Zr3AlO (space group Cmcm, #63) (+1.5% biaxial (001) strain at constant perpendicular cell length) was studied in PBEsol, where its DOS near EF (about ±0.2 eV) equals 0.577 states/eV per atom, its E_strain equals 7.690 meV per atom and its average in-plane stress (σxx + σyy)/2 (tensile > 0) equals 4.719 GPa.
Within LDA, Sr2RhCdN (space group P4/mmm) (+1% uniaxial strain along [001]) is found to have a DOS near EF (about ±0.2 eV) of 0.389 states/eV per atom, an E_strain of 1.742 meV per atom and a σ (uniaxial, tension positive) of 2.545 GPa.
Mn2Co4AlGe (space group P4/mmm, #123) was studied in PBEsol+SOC, where its DOS near EF (about ±0.2 eV) equals 0.398 states/eV per atom, its largest local spin magnetic moment μ_spin equals 2.805 μ_B and its magnitude of the largest atomic orbital magnetic moment equals 0.022 μ_B.
ZrTaAg8 (space group C2/m, #12) was studied in WC, where its DOS near EF (about ±0.2 eV) equals 0.439 states/eV per atom.
NbRuFeIn (space group F-43m, #216) (+3% biaxial (001) strain at constant perpendicular cell length) was studied in BEEF-vdW, where its DOS near EF (about ±0.2 eV) equals 0.293 states/eV per atom, its mean Fermi velocity ⟨vF⟩ equals 1.716 10⁵ m/s, its E_strain equals 34.71 meV per atom and its average in-plane stress (σxx + σyy)/2 (tensile > 0) equals 11.45 GPa.
Within r2SCAN, VSn (space group P6/mmm) (-1% biaxial strain in the (10-10) plane) is found to have a DOS near EF (about ±0.2 eV) of 0.737 states/eV per atom, an E_strain of 3.124 meV per atom and an average in-plane stress (σxx + σyy)/2 (tensile > 0) of -2.494 GPa.
Ru2Al3 (space group I4/mmm) (-0.75% uniaxial strain along [100]) was studied in rSCAN (remark: doubtful: the average over energy may be far from the value at the Fermi level itself, and can even change the other way), where its DOS near EF (about ±0.2 eV) equals 0.235 states/eV per atom.
Within WC, hexagonal Ni2In (space group P6_3/mmc, #194) is found to have a DOS near EF (about ±0.2 eV) of 0.682 states/eV per atom.
Within vdW-DF-C09, Ba6AlSbAs (space group P-6) is found to have a DOS near EF (about ±0.2 eV) of 0.784 states/eV per atom.
Within LDA, V5Ir4Pd (space group P4/mmm, #123) is found to have a DOS near EF (about ±0.2 eV) of 1.094 states/eV per atom.
Within TM, Cu3Au-type NbIr3 is found to have a DOS near EF (about ±0.2 eV) of 0.367 states/eV per atom and a mean Fermi velocity ⟨vF⟩ of 6.235 10⁵ m/s.
CuGeF6 (space group R-3) was studied in OFR2, where its DOS near EF (about ±0.2 eV) equals 0.568 states/eV per atom, its degree of spin polarisation around EF equals -100 % and its largest local spin magnetic moment μ_spin equals 0.785 μ_B.
Within PBEsol, Ba2TcSe4 (space group I4/mmm, #139) (+2.4% biaxial (100) strain at constant perpendicular cell length) is found to have a DOS near EF (about ±0.2 eV) of 0.677 states/eV per atom, an E_strain of 11.16 meV per atom and an average in-plane stress (σxx + σyy)/2 (tensile > 0) of 2.696 GPa.
Within HSE06, Hf4Ru5Zn (space group P4/mmm, #123) (under an applied pressure of 10 GPa) is found to have a DOS near EF (about ±0.2 eV) of 0.253 states/eV per atom.
Within PBEsol, V5Pd (space group C2/m, #12) (under biaxial strain of -0.75% in the (001) plane) is found to have a DOS near EF (about ±0.2 eV) of 0.894 states/eV per atom, an E_strain of 1.463 meV per atom and an average in-plane stress (σxx + σyy)/2 (tensile > 0) of -2.440 GPa.
Co2AuSn (space group P4/mmm, #123) was studied in LDA, where its DOS near EF (about ±0.2 eV) equals 0.914 states/eV per atom, its mean Fermi velocity ⟨vF⟩ equals 1.943 10⁵ m/s, its degree of spin polarisation around EF equals -57.15 % and its largest local spin magnetic moment μ_spin equals 0.579 μ_B.
Within PBEsol, Nb6FeRu (space group Pm-3) is found to have a DOS near EF (about ±0.2 eV) of 0.769 states/eV per atom, a Hill shear modulus of 77.23 GPa, a VRH-averaged elastic modulus E of 207.2 GPa, an elastic modulus C11 of 388.1 GPa, an elastic modulus C12 of 133.4 GPa and an elastic modulus C44 of 54.59 GPa.
Mg5RhAg (space group P4/mmm, #123) was studied in r2SCAN, where its DOS near EF (about ±0.2 eV) equals 0.392 states/eV per atom, its Hill shear modulus equals 25.27 GPa, its VRH-averaged elastic modulus E equals 66.47 GPa, its elastic modulus C11 equals 101.5 GPa, its elastic modulus C12 equals 29.57 GPa and its elastic modulus C13 equals 50.75 GPa.
Co4Cu3 (space group I4/mmm, #139) (uniaxial strain ∥ [100]: -3%) was studied in mBEEF, where its DOS near EF (about ±0.2 eV) equals 0.632 states/eV per atom, its degree of spin polarisation around EF equals -58.75 % and its largest local spin magnetic moment μ_spin equals 1.770 μ_B.
Within r2SCAN, Ga3Cd2 (space group R-3m, #166) (remark: doubtful) is found to have a DOS near EF (about ±0.2 eV) of 0.345 states/eV per atom.
Ti4PbSiC2 (space group P-6m2, #187) was studied in r²SCAN+SOC, where its DOS near EF (about ±0.2 eV) equals 0.397 states/eV per atom.
D019 Mn3Ge (uniaxial strain ∥ [0001]: -0.75%) was studied in PBEsol, where its DOS near EF (about ±0.2 eV) equals 1.262 states/eV per atom, its degree of spin polarisation around EF equals 52.84 %, its largest local spin magnetic moment μ_spin equals 1.451 μ_B, its E_strain equals 0.881 meV per atom and its σ (uniaxial, tension positive) equals -2.575 GPa. When unstrained Mn3Ge (D0_19, P63/mmc) is measured, the ordered moment is 2.4 μB (for Mn, 77 K, composition Mn3.4Ge).
Ti3Mo5 (space group P4/mmm) (+1.2% biaxial strain in the (110) plane) was studied in HSE03, where its DOS near EF (about ±0.2 eV) equals 0.941 states/eV per atom, its E_strain equals 1.470 meV per atom and its average in-plane stress (σxx + σyy)/2 (tensile > 0) equals 2.180 GPa.
Within PBEsol+D3(BJ), AgF2 (space group Immm, #71) (under biaxial strain of +4.5% in the (010) plane) is found to have a DOS near EF (about ±0.2 eV) of 0.746 states/eV per atom and a mean Fermi velocity ⟨vF⟩ of 1.887 10⁵ m/s.